DFT results

| Compound | Symmetry | System | Theory | Remark | Result |
|---|---|---|---|---|---|
| TaMoS4 | P-6m2 | - | rev-vdW-DF2 | - | volume 18.7 Å³/atom |
| ZrS2 | - | 2D form, bilayer, parallel stacking, S above subsurface S | HSEsol | - | electron affinity 5.20 eV |
| BP | - | 2D form, 2L, θ = 0°, B-over-hollow registry | rev-vdW-DF2 | - | binding energy of the two layers 0.296 J/m² |
| WSe2 | - | 2D form, 180°-twisted bilayer, Se-on-W stacking | HSE06 | - | electron affinity 3.51 eV |
| Sc2AlBP4 | Pm | - | RPBE | - | formation energy -0.57 eV/atom |
| BeFeCoSi | F-43m | - | rSCAN | doubtful | density of states within about 0.4 eV of the Fermi level 0.465 states/eV per atom |
| AsSbSe2Te | - | sheet, two layers, turned 180°, Se over As | PBE+D3(BJ) | doubtful | ionization potential 5.27 eV |
| BiSbSe3 | - | 2D form, parallel-stacked bilayer, Se on top of Se | HSE06 | doubtful | ionization potential 5.84 eV |
| Zr2TaNbN4 | P21/m | 2/2 superlattice | PBEsol | - | formation energy -1.61 eV/atom |
| Mg2SeS | P4/mmm | 3/3 superlattice | PET-OMAD-S (machine-learned potential) | - | volume 18.8 Å³/atom |
| MoWS2Se2 | P-6m2 | 1 + 1 superlattice | PBE+D3(BJ) | - | electron effective mass 0.64 m_e |
| InSbSe2Te | - | 2D form | PBE+D3(BJ) | - | calculated band gap 0.65 eV |
| CdI2 | - | sheet, two layers, parallel, I over Cd | PBE+D3(BJ) | - | calculated band gap 2.21 eV |
| zinc-blende SiGe | F-43m | 1 + 1 superlattice | LDA | - | shear modulus (Hill average) 59.20 GPa; Young's modulus (Hill average) 143.4 GPa |
| TaS2 | - | 2D form, 2L, θ = 180°, S-over-hollow registry | MS2 | - | calculated band gap 0.00 eV |
| PdNiTe2Se2 | P2 | 2/2 superlattice | PET-OMat-S (machine-learned potential) | - | formation energy -0.27 eV/atom |